Calculations on the SrPd2GaSi(100) surface (P4/nmm, #129) (film 6.4 angstroms in thickness) with r²SCAN yield a density of states within about 0.2 eV of the Fermi energy of 0.532 states/eV per atom.

Calculations on the Hf2Zr2C3(001) surface (P-1, #2) (film 11.2 angstroms in thickness) with MS-B86bl yield a density of states within about 0.2 eV of the Fermi energy of 0.625 states/eV per atom.

Calculations on WRuB4 (P-6m2, #187) with OFR2 yield a density of states within about 0.2 eV of the Fermi energy of 0.323 states/eV per atom.

Calculations on the B2 RhGa(110) surface (film 10.6 angstroms in thickness) with r²SCAN yield a density of states within about 0.2 eV of the Fermi energy of 0.357 states/eV per atom.

With r²SCAN, we obtain for the VAu3(100) surface (P4/nmm, #129) (film 6.2 angstroms in thickness) a density of states within about 0.2 eV of the Fermi energy of 0.524 states/eV per atom.

With r²SCAN, we obtain for the (0001) surface of PdCu3 (P63/mmc) (8.4 Å film) (remark: doubtful) a density of states within about 0.2 eV of the Fermi energy of 0.334 states/eV per atom.

With MGGAC, we obtain for Heusler HfPd2Al (Fm-3m) a density of states within about 0.2 eV of the Fermi energy of 0.572 states/eV per atom and a mean magnitude of the group velocity on the Fermi surface of 4.620 10⁵ m/s.

With BEEF-vdW, we obtain for the Lu2Cu2In(100) surface (P4/mbm, #127) (film 7.2 angstroms in thickness) (remark: doubtful) a density of states within about 0.2 eV of the Fermi energy of 0.824 states/eV per atom.

With GGA-PBEsol, we obtain for the V2PtNi8(001) surface (C2/m, #12) (film 10.8 angstroms in thickness) a density of states within about 0.2 eV of the Fermi energy of 1.188 states/eV per atom.

With HSE, we obtain for the ZrPtZn2(110) surface (F-43m, #216) (film 6.7 angstroms in thickness) a density of states within about 0.2 eV of the Fermi energy of 0.575 states/eV per atom.

Calculations on Zr2Co2Sn (P4/mbm, #127) with GGA-PBEsol yield a density of states within about 0.2 eV of the Fermi energy of 0.807 states/eV per atom, a Voigt–Reuss–Hill shear modulus of 59.46 GPa, a Hill Young's modulus EH of 158.2 GPa, a single-crystal elastic constant C11 of 226.9 GPa, a single-crystal elastic constant C12 of 115.5 GPa and a single-crystal elastic constant C13 of 126.2 GPa.

With vdW-DF-C09, we obtain for the Zr4Mn(101) surface (I4/m, #87) (film 8.9 angstroms in thickness) a density of states within about 0.2 eV of the Fermi energy of 1.111 states/eV per atom.

With GGA-PBEsol, we obtain for Au2GeSb (R-3m, #166) a density of states within about 0.2 eV of the Fermi energy of 0.417 states/eV per atom and a mean magnitude of the group velocity on the Fermi surface of 10.48 10⁵ m/s.

Calculations on the TiW2(101) surface (I4/mmm, #139) (film 11.9 angstroms in thickness) with r2SCAN+SOC yield a density of states within about 0.2 eV of the Fermi energy of 0.833 states/eV per atom.

With GAM, we obtain for the (110) surface of Sc3GaO (Cmcm) (6.4 Å film) a density of states within about 0.2 eV of the Fermi energy of 1.111 states/eV per atom.

With r2SCAN+rVV10, we obtain for a free-standing 2D crystal of WSnS4 (Pmmn, #59) (thickness of 4 layers) a density of states within about 0.2 eV of the Fermi energy of 0.250 states/eV per atom.

With GGA-PBEsol, we obtain for a thin film exposing the (110) face of W3GeSi5 (roughly 9 Å in thickness, outermost Ge sites occupied by Sn) a density of states within about 0.2 eV of the Fermi energy of 0.518 states/eV per atom.

Calculations on Pd4Ag5 (I4/mmm, #139) with HSE12s yield a density of states within about 0.2 eV of the Fermi energy of 0.210 states/eV per atom.

Calculations on the (10-10) surface of Ir5Co (P-62m) (16.1 Å film) with rMS-RPBEl (remark: not the ground state) yield a density of states within about 0.2 eV of the Fermi energy of 1.182 states/eV per atom, a near-EF spin polarization of 1.92 % and a largest local magnetic moment (spin contribution) of 1.756 μB.

With HSE, we obtain for the SrRh2As2(001) surface (P2_1/c, #14) (film 16.7 angstroms in thickness) a density of states within about 0.2 eV of the Fermi energy of 0.271 states/eV per atom.

With OFR2, we obtain for AgInSe2 (R3m, #160) a density of states within about 0.2 eV of the Fermi energy of 0.180 states/eV per atom and a mean magnitude of the group velocity on the Fermi surface of 2.728 10⁵ m/s.

With GGA-PBEsol, we obtain for the ZrTaCSn(10-10) surface (P-3m1, #164) (film 11.4 angstroms in thickness) a density of states within about 0.2 eV of the Fermi energy of 0.624 states/eV per atom.

With r2SCAN+SOC, we obtain for the (100) surface of Hf3Al2 (P42/mnm) (11.2 Å film) a density of states within about 0.2 eV of the Fermi energy of 0.998 states/eV per atom.

Calculations on the NbW(110) surface (Amm2, #38) (film 7.8 angstroms in thickness) with GGA-PBEsol yield a density of states within about 0.2 eV of the Fermi energy of 0.924 states/eV per atom.